Computed values

SbScSe2Te (space group No. 160) / SCAN (remark: doubtful) / electron effective mass: 0.51 m_e
NiO8Pt3 (space group No. 164) / DFT (PBE) / electron effective mass: 1.91 m_e